Q: What does r2SCAN with semicore states give for a Ga atom (bonded to 4 O at 1.80 to 1.89 Å) (the lower in coupling of 2 such) in amorphous In-Ga-Zn oxide (In:Ga:Zn = 1:2:1) (defect-free, quenched sample 5) (remark: such values missed their lab check; a learned potential made the glass)?
A: The ⁷¹Ga C_Q is 19.2 MHz.

Task: estimate the r2SCAN+rVV10 result for the reaction Ge-Se + H2 → Ge-H + H-Se of one molecule with one Ge-Se bond in amorphous-phase GeSe₂ (at the top of the reaction barrier for one typical 2.36 Å bond, first shell of attacked Ge: 4 Se, of departing Se: 2 Ge, starting angle at Se 102°) (remark: a learned potential made the glass).
Answer: imaginary frequency (rest of the glass fixed) 765 cm^-1, Ge–Se distance (attacked atom to leaving atom) 2.95 Å, separation between the Ge under attack and the incoming molecule's attacking H 1.87 Å, internuclear distance r between the attacking and transferred H atoms of the molecule 0.87 Å and distance d(Se–H) between the leaving and transferred atoms 2.01 Å

Task: estimate the r2SCAN meta-GGA result for the Σ59 (553)[1-10] symmetric tilt grain boundary in fcc Cu (tensile loading along the GB normal, 0 K, lateral cell constrained, 50 sites, minimum in-plane width 2.5 Å, GBs 12 Å apart, E_cut = 450 eV, strain referred to the clean bicrystal length) (remark: a rearranged structure's, as it gave way in part first, so it may depend much on the loading steps).
Answer: distance between the Cu–Cu neighbours stretched most by the load at the highest stress 3.74 Å, radius of the largest void at peak stress, measured to the nearest nucleus 2.1 Å and peak sideways sliding between neighbouring atoms at σ_max 0.5 Å

Q: What does optB88-vdW//rev-vdW-DF2 give for the fragmentation of the cyclic adsorbate C(CH₂CH₃)(SiI₃)CHCHCHCH into ethyl-Cp and SiI₃ adspecies on the cobalt/silicon-terminated (110) facet of CoSi₂ (remark: the same calculation in rev-vdW-DF2 missed its lab check)?
A: The barrier height from the adsorbed reactant to the transition state is 0.55 eV and the saddle-point energy with respect to the gaseous reactant is -0.78 eV.

Q: What does LAK on r2SCAN geometries give for Ge (Fd-3m) with Cd on 0.781% of the Ge sites (3.4×10²⁰ cm⁻³) (periodic array of neutral dopants, at the undoped r2SCAN lattice, no spin-orbit coupling, conduction band edge taken at L) (remark: not checked against measurements; its carriers are neither clearly free nor bound)?
A: The conduction-band shift ΔEc relative to the undoped crystal, aligned at the host cores is 0.034 eV, the CBM spectral weight is 96 % and the proportion of the CBM wavefunction residing on Cd is 0.1 %.

Task: estimate the r2SCAN on HSE06 geometries result for Ni on the La site in hexagonal La₂O₃ in No. 164 (charge -1, spin 1, about C3v symmetry, nucleus: Ni with 4 O at 2.00 to 2.03 Å, part of the defect and with the most spin) (remark: transition-metal guests' couplings missed their lab check; the orbital term is left out, and may be large).
Answer: axial nickel-61 hyperfine coupling constant b (convention A∥ = a + 2b) 1.44 MHz

Q: What does r2SCAN with semicore states give for a Zn atom (bonded to 4 O at 1.89 to 2.06 Å) in amorphous Ga-Zn oxide (Ga:Zn = 1:1) (defect-free, quenched sample 8) (remark: such values missed their lab check; a learned potential made the glass)?
A: The ⁶⁷Zn quadrupolar coupling constant C_Q is 16.5 MHz.

Q: What does r2SCAN+rVV10 give for ZrO₂ in the polar orthorhombic Pca2₁ phase with Al on 12.5% of the cation sublattice, layered by filling adjacent cation planes ⊥ b in turn, and charge-compensating vacancies on 3.12% of O sites (Zr₂₈Al₄O₆₂ cell at zero stress, coherent polarization reversal along the Pbcm pathway, O ions moving across the cation planes) (remark: not checked against measurements; the polar phase is strongly distorted; includes an atom's hop to another site)?
A: The transition-state energy for polarization switching, relative to the initial polar state is 158.7 meV per formula unit, the total energy change on polarization reversal with the dopant configuration frozen is 16.3 meV per formula unit and the spontaneous polarisation along c, taken as half the switched charge is 79.4 μC/cm2.